1. ScHfAl4 (space group F-43m), neutral Sc-on-Al antisite, supercell size: 48 atoms: AM05 electronic density of states near the Fermi level (within about 0.4 eV) 0.485 states/eV per atom
2. BaNi3 (space group P63/mmc), La dopant on a Ba site, sublattice concentration 1/8: DFT-r2SCAN electronic density of states near the Fermi level (within about 0.4 eV) 0.969 states/eV per atom
3. Cr15Sb (space group I41/amd), distant pair: DFT (LDA) electronic density of states near the Fermi level (within about 0.4 eV) 0.951 states/eV per atom
4. TiTaNbMo6 (space group Fmm2), Zr substituting for Nb, 1 in 4: DFT-HSE06 electronic density of states near the Fermi level (within about 0.4 eV) 0.597 states/eV per atom
5. NbPd9Ag2 (space group P4/mmm): DFT-r2SCAN electronic density of states near the Fermi level (within about 0.4 eV) 0.757 states/eV per atom
6. Ta3Ir (space group Pm-3n): rVV10 electronic density of states near the Fermi level (within about 0.4 eV) 0.568 states/eV per atom
7. UPS (space group P4/nmm): PBEsol+SOC (remark: doubtful) electronic density of states near the Fermi level (within about 0.4 eV) 1.381 states/eV per atom, highest spin moment of any atom 1.231 μ_B, maximum magnitude of the site-projected orbital moment 1.568 μ_B [experiment: ordered moment = 1.6 μB (ZrSiS type, for U)]
8. Nb3Rh (space group Pm-3n), W dopant on a Nb site, 4.17% W substitution: DFT-PBEsol electronic density of states near the Fermi level (within about 0.4 eV) 0.931 states/eV per atom
9. ScAl2Si (space group I-4m2), Pb dopant on a Si site, 11.1% Pb substitution: HSE12 electronic density of states near the Fermi level (within about 0.4 eV) 0.277 states/eV per atom
10. Ba3ScBi2O9 (space group P-3m1), Sb substituting for Bi, 1 in 4: MS0 electronic density of states near the Fermi level (within about 0.4 eV) 0.111 states/eV per atom
11. TiPd2 (space group I4/mmm), Ta substituting for Pd, 1 in 18: r²SCAN+D3(BJ) electronic density of states near the Fermi level (within about 0.4 eV) 0.659 states/eV per atom
12. ScZr3N (space group Pm-3m): MS-PBEl electronic density of states near the Fermi level (within about 0.4 eV) 0.892 states/eV per atom
13. Sc3Pd2Ni (space group P4/mmm), Au dopant on a Pd site, sublattice concentration 1/8: DFT-PBEsol electronic density of states near the Fermi level (within about 0.4 eV) 0.712 states/eV per atom
14. MgPdGa (space group P-6m2), neutral Ga-on-Pd antisite, supercell size: 36 atoms: r²SCAN+SOC electronic density of states near the Fermi level (within about 0.4 eV) 0.312 states/eV per atom
15. Co2Hf3Ge4 (space group C2/m): DFT-r2SCAN (remark: doubtful: a missing or small moment may come from starting with too little spin, or none) electronic density of states near the Fermi level (within about 0.4 eV) 0.531 states/eV per atom
16. Hf2ZrFe4Ge4 (space group C2/m), neutral Zr-on-Hf antisite, supercell size: 33 atoms: r²SCAN+rVV10 (remark: doubtful: the cells may differ in a second way, such as a distortion that only some of them made, so their differences needn't come from the stated change) electronic density of states near the Fermi level (within about 0.4 eV) 0.499 states/eV per atom, electron spin polarization in an energy window around EF -33.58 %